Computed values

An O atom (bonded to 2 In and 1 Ga; 3.77 Å from the defect) at interstitial H (charge -1; as H on metal; nearest metals Zn at 1.6 Å, In at 1.8 Å, Ga at 2.5 Å, Zn at 3.0 Å and In at 3.2 Å) in a-InGaZnO4 model prepared by cooling at 270 K/ps was studied in HSE06 on r2SCAN geometries (remark: such values missed their lab check; a learned potential made the glass; usually not the lowest form at this charge), where its quadrupole coupling C_Q of ¹⁷O equals 4.65 MHz.